Computed values

crystal & space group & system & theory & W-F distance (in the most stable configuration found) [Å] \\
\hline
molybdenum (Mo) & Im-3m & defect pair of tungsten and off-center fluorine, each replacing one molybdenum atom,, 108-atom host supercell & r²SCAN & 4.17 \\